Calculated properties

W monomer on Ta(100) by r2SCAN+rVV10 => distance to the closest Ta atom at the energetically most favorable site 2.58 angstrom, perpendicular height over the clean surface's highest atom, in the most favorable site 1.49 angstrom, Bader charge at the preferred adsorption site -0.91 e, adatom spin moment magnitude (Hirshfeld) at the preferred adsorption site 0.00 Bohr magnetons